Calculated properties

Crystal & Symmetry & Case & observed & Method & Remark & Result \\
\hline
Mo3ReS8 & No. 44 & -1% equibiaxial strain in (010) & - & PBE+D3(BJ) & - & computed band gap 0.00 eV \\
TaVO5 & No. 31 & +3% equibiaxial strain in (100) & - & AM05 & - & computed smallest direct gap 1.898 eV \\
ScGaAl2N4 & Pm & +4.5% biaxial strain in the (010) plane & - & r2SCAN & - & lowest optical phonon at the zone centre (negative if imaginary) 147.6 cm⁻¹; mean electronic relative permittivity 5.275; long-wavelength refractive index (mean over directions) 2.297 \\
Cd2ZnS3 & No. 156 & - & - & Stillinger-Weber (force field) & - & elastic constant C44 34.89 GPa; Poisson's ratio (Hill average) 0.269; longitudinal speed of sound in a polycrystal 5.227 km/s; transverse speed of sound in a polycrystal 2.937 km/s; elastic Debye temperature 342.2 K \\
calcite-type ScBO3 & - & - & - & r2SCAN & - & lowest optical phonon at the zone centre (negative if imaginary) 187.7 cm⁻¹ \\
La3Ni5HfO14 & No. 150 & - & - & PBE+U & - & formation energy -2.23 eV per atom \\
CuGaTe2 & No. 160 & - & - & PBE & - & density of states within about 0.2 eV of the Fermi level 0.207 states/eV per atom; mean Fermi velocity 3.596 10⁵ m/s; energy relative to the I-42d structure 52.73 meV/atom \\
Cd2As2O7 & C2/m & on the lattice of Cu2As2O7 & - & HSE06 & - & computed band gap 2.89 eV \\
ordered Ta0.5Nb0.5N & No. 174 & - & - & PET-OMat-S (machine-learned potential) & - & bulk modulus 294 GPa \\
Hf3SiO8 & No. 10 & - & - & HSE06@PBE & - & computed band gap 4.90 eV \\
Sn2SbI & No. 123 & - & - & PBE & - & density 5.988 g/cm³; mean distance to the nearest neighbour 3.190 Å; lattice constant a 4.596 Å; lattice constant c 6.380 Å; mean distance from the Sn site to its 6 nearest neighbours 3.230 Å \\
IrMoO4 & - & two-dimensional crystal & - & PBEsol & - & lattice constant a 3.003 Å; lattice constant b 4.742 Å; mean distance to the nearest neighbour 2.018 Å; height between the outermost atoms 2.450 Å \\
GaB5N5As & No. 156 & - & - & GFN1-xTB (tight binding) & - & volume 9.5 Å³ per atom \\
Bi2S3 & - & two-dimensional crystal & - & HSE06@PBE & - & ionization potential 6.88 eV \\
Ruddlesden-Popper Sr3Fe2O6 & No. 139 & -2.4% equibiaxial strain in (110) & - & PBE & - & strain normal to the (110) plane 1.227 % \\
PdNiSi & F-43m & - & - & LDA & - & density 7.791 g/cm³; mean distance to the nearest neighbour 2.374 Å; lattice constant a 5.482 Å; mean distance from the Pd site to its 4 nearest neighbours 2.374 Å \\
KBaInP2 & No. 115 & - & - & MS2 & doubtful: the gap is so narrow that the bands may be crossed or inverted & computed smallest direct gap 0.531 eV \\
NaCl-type LiBr & - & - & band gap 7.6 eV (NaCl structure) & PBE+D3(BJ) & - & computed band gap 5.23 eV \\
InAl3O6 & Cm & +0.8% biaxial strain in the (001) plane & - & PBEsol & - & computed smallest direct gap 3.176 eV \\
β-LiGaO2 & - & - & - & PBEsol & - & longest distance from O to its first shell of neighbours 1.983 Å \\
HfSe2 & I41/amd & - & - & PBE & - & volume 27.0 Å³ per atom \\
CuAsF4 & R-3m & - & - & SevenNet-0 (machine-learned potential) & - & volume 12.5 Å³ per atom \\
ordered Sn0.1Ge0.6Si0.3 & No. 8 & uniaxial [100] strain of +1.2% & - & PBEsol & - & longest distance from Ge to its first shell of neighbours 2.637 Å; mean transverse strain -0.207 % \\
TaCo3 & R-3m & -1.2% biaxial strain in the (0001) plane & - & PBEsol & - & density of states within about 0.4 eV of the Fermi level 1.059 states/eV per atom; energy relative to the unstrained cell 6.050 meV/atom; mean in-plane stress, positive in tension -7.164 GPa \\